Simulation summary

Q: What does rev-vdW-DF2 give for the surface reaction in which Ir(cod)(Cp)* splits into Ir(cyclo[CCH2CH2CHCHCH2CH2CH])(Cp)* and H* on an Ir(100) slab (cod: 1,5-cyclooctadiene) (remark: this method puts whole depositions too far uphill; an adsorbate's ring lies on the surface, and has nearly left its metal)?
A: The reaction energy at infinite separation of the adsorbed species is -3.35 eV.